Calculated properties

HSE06 (partly with r2SCAN force constants) + T-matrix and Boltzmann transport gives Ga-site In (In_Ga) in cubic GaSb (neutral, 1e20 defects/cm³) (remark: the same calculation in r2SCAN missed its lab check) a mean phonon-defect scattering rate from the force-constant change alone (0.5 THz) of 0.0062 ns⁻¹, a mean phonon-defect scattering rate from the force-constant change alone (1 THz) of 0.16 ns⁻¹, a mean phonon-defect scattering rate from the force-constant change alone (1.5 THz) of 6.9 ns⁻¹, a mean phonon-defect scattering rate from the force-constant change alone (2 THz) of 16 ns⁻¹ and a mean phonon-defect scattering rate from the force-constant change alone (3 THz) of 1.1 ns⁻¹.

r2SCAN + T-matrix and Boltzmann transport predicts that Ga-site Li (Li_Ga) in monoclinic Ga2O3 (tetrahedral Ga site, charge -2, no free-carrier scattering, 1e20 defects/cm³) (remark: this method missed its lab check on dopants that give free carriers; the defect's scattering is probably a little low; the change in the bonds probably reaches beyond the atoms calculated) has a mean phonon-defect scattering rate from the force-constant change alone (1.5 THz) of 1.5 ns⁻¹, a mean phonon-defect scattering rate from the force-constant change alone (2 THz) of 5.9 ns⁻¹, a mean phonon-defect scattering rate from the force-constant change alone (3 THz) of 32 ns⁻¹, a mean phonon-defect scattering rate from the force-constant change alone (4 THz) of 83 ns⁻¹ and a mean phonon-defect scattering rate from the force-constant change alone (6 THz) of 92 ns⁻¹.

HSE06 (partly with r2SCAN force constants) + T-matrix and Boltzmann transport predicts that Ga-site Li (Li_Ga) in ZnInGaO4 (R3m) (ordered model, charge -2, no free-carrier scattering, 1e20 defects/cm³) (remark: the same calculation in r2SCAN missed its lab check on dopants that give free carriers; the defect's scattering is probably a little low; the real, disordered material conducts heat much less well) has a mean phonon-defect scattering rate from the force-constant change alone (0.5 THz) of 0.046 ns⁻¹, a mean phonon-defect scattering rate from the force-constant change alone (1 THz) of 0.76 ns⁻¹, a mean phonon-defect scattering rate from the force-constant change alone (1.5 THz) of 5.2 ns⁻¹, a mean phonon-defect scattering rate from the force-constant change alone (2 THz) of 62 ns⁻¹, a mean phonon-defect scattering rate from the force-constant change alone (3 THz) of 51 ns⁻¹ and a mean phonon-defect scattering rate from the force-constant change alone (4 THz) of 66 ns⁻¹.

PBEsol (partly with r2SCAN force constants) + T-matrix and Boltzmann transport predicts that Al-site Rh (Rh_Al) in α-Al2O3 (neutral, 1e20 defects/cm³) (remark: the same calculation in r2SCAN missed its lab check) has a mean phonon-defect scattering rate from the force-constant change alone (2 THz) of 0.22 ns⁻¹, a mean phonon-defect scattering rate from the force-constant change alone (3 THz) of 1.1 ns⁻¹, a mean phonon-defect scattering rate from the force-constant change alone (4 THz) of 3.7 ns⁻¹, a mean phonon-defect scattering rate from the force-constant change alone (6 THz) of 19 ns⁻¹, a mean phonon-defect scattering rate from the force-constant change alone (8 THz) of 33 ns⁻¹ and a mean phonon-defect scattering rate from the force-constant change alone (12 THz) of 75 ns⁻¹.

HSE06 (partly with r2SCAN force constants) + T-matrix and Boltzmann transport predicts that Si-site Al (Al_Si) in zinc-blende Ge0.5Si0.5 (ordered model, charge -1, no free-carrier scattering, 1e20 defects/cm³) (remark: the same calculation in r2SCAN missed its lab check on dopants that give free carriers; the change in the bonds probably reaches beyond the atoms calculated; the real, disordered material conducts heat much less well) has a mean phonon-defect scattering rate from the force-constant change alone (0.5 THz) of 0.0027 ns⁻¹, a mean phonon-defect scattering rate from the force-constant change alone (1 THz) of 0.046 ns⁻¹, a mean phonon-defect scattering rate from the force-constant change alone (1.5 THz) of 0.28 ns⁻¹, a mean phonon-defect scattering rate from the force-constant change alone (2 THz) of 1.4 ns⁻¹, a mean phonon-defect scattering rate from the force-constant change alone (3 THz) of 33 ns⁻¹ and a mean phonon-defect scattering rate from the force-constant change alone (4 THz) of 21 ns⁻¹.

r2SCAN + T-matrix and Boltzmann transport gives Zn-site Ca (Ca_Zn) in wurtzite ZnO (P6_3mc) (neutral, 1e20 defects/cm³) (remark: this method missed its lab check) a mean phonon-defect scattering rate from the force-constant change alone (1.5 THz) of 8.0 ns⁻¹, a mean phonon-defect scattering rate from the force-constant change alone (2 THz) of 46 ns⁻¹, a mean phonon-defect scattering rate from the force-constant change alone (3 THz) of 33 ns⁻¹ and a mean phonon-defect scattering rate from the force-constant change alone (4 THz) of 14 ns⁻¹.

r2SCAN + T-matrix and Boltzmann transport gives interstitial As in 3C-SiC (F-43m) (charge +5, no free-carrier scattering, 1e20 defects/cm³) (remark: this method missed its lab check on dopants that give free carriers; the defect's scattering is probably a little low) a mean phonon-defect scattering rate from the force-constant change alone (2 THz) of 0.12 ns⁻¹, a mean phonon-defect scattering rate from the force-constant change alone (3 THz) of 0.78 ns⁻¹, a mean phonon-defect scattering rate from the force-constant change alone (4 THz) of 3.3 ns⁻¹, a mean phonon-defect scattering rate from the force-constant change alone (6 THz) of 25 ns⁻¹, a mean phonon-defect scattering rate from the force-constant change alone (8 THz) of 170 ns⁻¹ and a mean phonon-defect scattering rate from the force-constant change alone (12 THz) of 270 ns⁻¹.

PBEsol (partly with r2SCAN force constants) + T-matrix and Boltzmann transport gives In-site Al (Al_In) in cubic InP (F-43m) (neutral, 1e20 defects/cm³) (remark: the same calculation in r2SCAN missed its lab check) a mean phonon-defect scattering rate from the force-constant change alone (0.5 THz) of 0.0051 ns⁻¹, a mean phonon-defect scattering rate from the force-constant change alone (1 THz) of 0.16 ns⁻¹, a mean phonon-defect scattering rate from the force-constant change alone (1.5 THz) of 2.9 ns⁻¹, a mean phonon-defect scattering rate from the force-constant change alone (2 THz) of 23 ns⁻¹ and a mean phonon-defect scattering rate from the force-constant change alone (3 THz) of 12 ns⁻¹.